First-principles data

Ca2CeHfN4 [P2/m]
functional: r2SCAN shifted to the HSE06 gap
calculated absorption threshold measured from the band-gap energy: 0.12 eV
direct absorption edge (α = 10 μm⁻¹): 2.40 eV
α_dir(589 nm): 2.6 per μm
η_max of an ideal 0.5 μm thick solar cell (direct transitions only): 23.0 %

indium vanadium oxide (In₂VO₅) [No. 63]
functional: r2SCAN+U
conduction-band effective mass: 5.80 m_0

Mg-Hf-Au compound MgHfAu₂ [No. 225], recoil-free γ-ray resonance absorption by gold-197
functional: r2SCAN
Au Mössbauer ΔEQ: 0.00 mm/s

Hf₂ON₂ [No. 1]
functional: r2SCAN
bulk/shear modulus ratio: 2.07
longitudinal speed of sound: 5.94 km s⁻¹
transverse sound velocity: 3.22 km s⁻¹
Debye-averaged speed of sound: 3.59 km s⁻¹
θD: 458 K
κL,min: 1.3 W/(m·K)

Sr-Zn-In-Ga compound Sr₂Zn₃InGa₄ [No. 115]
functional: r2SCAN
average volume of strontium atoms by Bader partitioning: 19.3 Å^3
average volume of zinc atoms by Bader partitioning: 19.4 Å^3
average volume of indium atoms by Bader partitioning: 24.3 Å^3
average volume of gallium atoms by Bader partitioning: 22.4 Å^3

CoRh2 [P4/nmm]
functional: r2SCAN
unscreened Drude plasma energy: 6.62 eV
minimum Drude plasma frequency over polarization directions: 5.13 eV
lowest-energy plasmon: 9.16 eV
localized surface plasmon resonance quality factor −ε1/ε2 at 633 nm: 0.83
solar absorptance αs (opaque): 21 %
luminous transmittance of a 10 nm thick film: 13 %

LaYRhPd [F-43m]
functional: r2SCAN
lanthanum 5d density of states at the Fermi energy per eV per lanthanum atom: 0.59
lanthanum 4f density of states at the Fermi energy per eV per lanthanum atom: 0.056
yttrium 4d density of states at the Fermi energy per eV per yttrium atom: 0.42
rhodium 4d density of states at the Fermi energy per eV per rhodium atom: 0.38
palladium 4d density of states at the Fermi energy per eV per palladium atom: 0.14

lanthanum platinum copper silicide (LaPtCuSi₂) [No. 119]
functional: r2SCAN
stiffness matrix element C11: 217 GPa
stiffness matrix element C12: 64.6 GPa
stiffness matrix element C13: 101 GPa
stiffness matrix element C33: 210 GPa
stiffness matrix element C44: 81.8 GPa
stiffness matrix element C66: 52.7 GPa